Calculated properties

At the DFT (r2SCAN) level, interstitial H in amorphous In-Ga-Sn oxide (In:Ga:Sn = 4:1:1) (155-atom sample no. 4, Fermi level at the conduction band minimum, against ½H2) (remark: a learned potential made the glass; not checked against measurements) shows a minimum formation energy among the sites for charge +1 of -1.71 eV and a formation energy of the charge -1 defect at its most stable site, with only hydrides counted in the -1 state of 1.11 eV.
According to hybrid DFT (HSE06), interstitial H in amorphous SnO2 (156-atom sample no. 1, Fermi level at the conduction band minimum, against ½H2) (remark: a learned potential made the glass; not checked against measurements) has a minimum formation energy among the sites for charge +1 of -1.82 eV and a formation energy of the charge -1 defect at its most stable site, with only hydrides counted in the -1 state of 0.76 eV.